Simulation summary

Al at the coincidence interface of Ru(0001) with β-Si3N4(0001), one solute atom per 1.58 nm², matched at 25:3 surface cells, rotated by 30°, Si3N4 strained by 2.6% and 2.6%; RPBE (remark: the same calculation in r2SCAN missed its lab check; an idealized interface, with no sites tried inside the Si3N4); Rice-Wang change in the work of separation per solute atom (negative if embrittling) (solute on the Ru fracture surface) -0.11 eV
InGaZnO4 with an amorphous structure, Zn atom (bonded to 6 O; to 5 O without the defect; 3.22 Å from the defect) at an O vacancy holding one H (charge +1; as H on metal; the missing O was bonded to 1 In, 1 Ga and 2 Zn; nearest metals Ga at 1.9 Å, Zn at 2.3 Å, Zn at 2.4 Å, In at 2.5 Å and Zn at 3.2 Å); LAK on r2SCAN geometries (remark: such values missed their lab check; a learned potential made the glass); quadrupole coupling C_Q of ⁶⁷Zn -11.5 MHz
wurtzite-type GaN with zinc substituted on 4.17% and germanium on 4.17% of the cation sites, zero pressure, one Ga44Zn2Ge2N48 SQS; LDA (remark: not checked against measurements); longitudinal sound speed along c at open circuit 8.10 km/s
gaseous CHFCl2, name: dichlorofluoromethane; CCSD(T)//ωB97X-D3(BJ) (remark: not checked against measurements; not a one-electron transition, so may not be a spectrum's first strong band); anion vertical detachment energy (the anion is in loosely held pieces) 4.14 eV
Al2O3/Al0.25Ga0.75N(0001) interface, model's 6 Al atoms bonded to three O and one N in the amorphous Al2O3 in a stack; PBEsol on HSE06 geometries (remark: atoms' shifts narrowly missed their lab check; one small model of the interface; the glass has partly ordered; the frozen core made Al's shifts 12% off in test molecules; includes this model's interface dipole); mean initial-state Al 2p binding-energy shift (relative to the mean line inside the Al0.25Ga0.75N) 0.44 eV; lowest initial-state Al 2p binding-energy shift (relative to the mean line inside the Al0.25Ga0.75N) 0.31 eV; highest initial-state Al 2p binding-energy shift (relative to the mean line inside the Al0.25Ga0.75N) 0.53 eV
short-circuited TiN(111)/wz-Al0.67Sc0.33N(0001)/TiN(111) heterostructure with each electrode terminated by its Ti plane, 12 cation planes in the film, cation-ordered with zigzag chains of the minority species, lattice mismatch taken up by straining the rock-salt TiN, sharp-interface monodomain model; r2SCAN+rVV10 (remark: not checked against measurements; the electrode is strained by up to 5.6%); out-of-plane electric field in the film (negative if it opposes the polarization) 3.9 MV/cm
the reaction (Cp)* → cyclo[CCHCHCHCH]* + H* on Rh(111) precovered with 4.0 CO per nm², 1.01 nm² cell; rev-vdW-DF2 (remark: not checked against measurements); reaction energy (each species adsorbed separately) 0.82 eV
Ru(0001) bearing 6.0 terrace Cl per nm², etch step *RuO + *Cl → RuOCl(g) (the Ru is an adatom, and takes Cl from the terrace), surface area of 1.01 nm² per cell; RPBE//r2SCAN+rVV10 (remark: not checked against measurements; other bonds change too; the product is barely a minimum); reaction energy (to the adsorbed products, before desorption) -0.03 eV
Mo(110)-(2×1)-O (θ = 1/2, 3-fold hollow sites), surface Mo atom (bonded to 2 O and 10 Mo, and to Zn of the adsorbate; 1.1 Å below the adsorbate-free surface's top heavy atom) beside reacted ZnEt2 (split into C2H5Zn (on Mo) and C2H5 (on Mo)), θ = 0.89 nm⁻²; RPBE ΔSCF on r2SCAN+rVV10 geometries (remark: its lab check passed, but had no case like this; other products may be lower); core-level Mo 3d5/2 binding energy (from the Fermi level, calibrated to one measured line) 228.18 eV; core-level Mo 3d5/2 binding-energy shift (relative to the substrate's own line) 0.29 eV
Cl-terminated Ge(001)-(2×1), neutral As atom on Ge's site, A = 1.28 nm² per surface cell; r2SCAN+rVV10; mean length of the As atom's bonds to the host (in the top atomic layer) 2.55 Å; mean length of the As atom's bonds to the host (in the second atomic layer) 2.51 Å; mean length of the As atom's bonds to the host (in the third atomic layer (between the dimer rows)) 2.52 Å; mean length of the As atom's bonds to the host (in the third atomic layer (under a dimer row)) 2.49 Å; mean length of the As atom's bonds to the host (in the fourth atomic layer (between the dimer rows)) 2.52 Å; mean length of the As atom's bonds to the host (in the fourth atomic layer (under a dimer row)) 2.48 Å
bixbyite In2O3 in No. 206, N–N defect pair (NO–NO), charge +3, spin 1/2, about C1 symmetry, nucleus: In with 5 O at 2.09 to 2.20 Å and 1 N at 2.45 Å, 2.45 Å from the atom with the most spin; DD-PBE0 on HSE06 geometries (remark: the isotropic part lacks core polarization); isotropic ¹¹⁵In hyperfine coupling a 84.2 MHz; axial ¹¹⁵In hyperfine coupling b (A∥ = a + 2b) 17.1 MHz
W in No. 229, titanium replacing tungsten at the 71-degree mixed (1/2)⟨111⟩ dislocation, b = 1/2⟨111⟩, line direction ⟨111⟩, slip plane (110), defect spacing of 8.2 Å along the line; PBEsol (remark: the same calculation in r2SCAN missed its lab check); binding energy to the dislocation (positive if they attract) 0.11 eV
the reaction SiH2Br2* → SiHBr2* + H* on Si-terminated NbSi2(10-12); r2SCAN+rVV10//rev-vdW-DF2 (remark: not checked against measurements); reaction energy (each species adsorbed separately) -0.43 eV
a-InGaO (In:Ga = 3:1), O atom (bonded to 2 In and 1 Ga; 2.55 Å from the defect) at interstitial H (charge -1; as a hydroxyl; nearest metals In at 2.6 Å, Ga at 2.8 Å, Ga at 2.8 Å, In at 2.9 Å and Ga at 3.0 Å); LAK on r2SCAN geometries (remark: such values missed their lab check; a learned potential made the glass; it may ionize in a larger cell; metals trap two of the electrons, and in HSE06 such forms are almost never as stable as charge +1); quadrupole coupling C_Q of ¹⁷O -1.36 MHz
a-InGaZnO (In:Ga:Zn = 1:1:4), O atom (bonded to 2 Ga and 1 Zn; 3.30 Å from the defect) at an O vacancy holding one H (charge +1; as H on metal; the missing O was bonded to 1 In, 1 Ga and 2 Zn; nearest metals Ga at 1.9 Å, Zn at 2.0 Å, In at 2.5 Å, Zn at 2.6 Å and Zn at 3.3 Å); r2SCAN (remark: such values missed their lab check; a learned potential made the glass); quadrupole coupling C_Q of ¹⁷O 4.35 MHz; field-gradient asymmetry η 0.44
CoSi in No. 198, F in an interstitial position (F_i); RPBE + defect scattering theory (remark: not checked against measurements; only the initial slope, as a whole at.% may add far less; may not be converged with the cell's size; it's magnetic in only some functionals); residual resistivity in the dilute limit 781 μΩ cm per at.%
Sc-doped rutile TiO2 with 2 Sc replacing Ti and 1 O vacancy per 8 formula units, min-energy config. found, (110) film, +2% biaxial strain, SG Imm2, ideal rutile axes, a ≤ b; PBEsol on r2SCAN+rVV10 geometries (remark: this method missed its lab check; for one orientation of the dopants); optical permittivity along a 5.95; optical permittivity along b 5.95; optical permittivity along c 6.60
the aqueous cleavage of the Si-Cl bond of SiH(SiH3)2-Cl (a cluster model of silicon after a halogen's etch) by F⁻, 3 further explicit waters, etchant at 1 mol/L, an alternative to the lowest path found, associative path; ωB97M-V/C-PCM//B3LYP-D4 (remark: this method missed its lab check; rough, as a constrained structure stands in for a saddle); Gibbs energy barrier at 25 °C (largest rise from the reactants or any minimum reached first) 37.3 kJ/mol
a-InGaZnO (In:Ga:Zn = 1:3:2), O atom (bonded to 1 In, 1 Ga and 1 Zn at 1.82 to 2.11 Å), quenched, defect-free, sample ID 5; r2SCAN (remark: such values missed their lab check; a learned potential made the glass); quadrupole coupling C_Q of ¹⁷O 5.22 MHz; field-gradient asymmetry η 0.66
reduction [SbF2(OH)4]⁻ + 2 H⁺ + 2 e⁻ → [SbF2(OH)2]⁻ + 2 H2O in aqueous solution; ωB97M-V/SMD//B3LYP-D4 with 12 explicit outer waters plus a DLPNO-CCSD(T) correction found without them (remark: the method's mean absolute error on like measurements is 0.09 V); standard reduction potential vs SHE 0.42 V
a-InGaZnO (In:Ga:Zn = 1:2:1), Zn atom (neighbours O at 1.87, 1.91 and 2.01 Å; nearest metal Ga at 3.11 Å; 2.41 Å from the defect) at an O vacancy (charge +1; the missing O was bonded to 1 In, 2 Ga and 1 Zn; nearest metals Ga at 1.8 Å, In at 2.4 Å, Ga at 2.4 Å, Zn at 2.4 Å and Ga at 3.5 Å); r2SCAN (remark: not checked against measurements; a learned potential made the glass; the isotropic part lacks core polarization; this form is never the stable one in HSE06); isotropic ⁶⁷Zn hyperfine coupling 11.7 MHz; principal ⁶⁷Zn hyperfine value (smallest in size) 9.2 MHz; principal ⁶⁷Zn hyperfine value (middle in size) 10.3 MHz; principal ⁶⁷Zn hyperfine value (largest in size) 15.4 MHz
wurtzite AlN containing 25 at.% scandium relative to total cations, (0001) film, equibiaxial strain +3%, one SQS realization, cell contents Al36Sc12N48; r2SCAN (remark: the same calculation in r2SCAN+rVV10 missed its lab check); optical permittivity perpendicular to c 4.84; optical permittivity along c 5.10
fluorinated wurtzite ZnO(10-10), with 11.9 F per nm², reaction ZnH* + F* → Zn vacancy + ZnHF(g) at a top Zn atom (originally bonded to 4 F and 1 O), 1.34 nm² cell; RPBE//r2SCAN+rVV10 (remark: not checked against measurements; a state may be metastable; the surface is metastable, as it has a lower form); desorption energy of the etch product 0.86 eV
fluorinated β-Ga2O3(010), with 11.6 F per nm², ligand transfer F* + AlCl(CH3)2 → Cl* + AlF(CH3)2, which hands Cl to a top Ga atom (originally bonded to 3 F and 2 O; already with 2 Cl in place of as many F), 1.37 nm² cell; transition-state theory on RPBE//r2SCAN+rVV10 (remark: r2SCAN+rVV10 missed its lab check on barriers; a higher saddle may lie on the way; the products lie above the transition state; the surface is metastable, as it has a lower form); log10 of the rate constant of crossing the barrier in s⁻¹ (from the adsorbed state, 150 °C) -1.0; log10 of the rate constant of crossing the barrier in s⁻¹ (from the adsorbed state, 250 °C) 1.4; log10 of the rate constant of crossing the barrier in s⁻¹ (from the adsorbed state, 350 °C) 3.1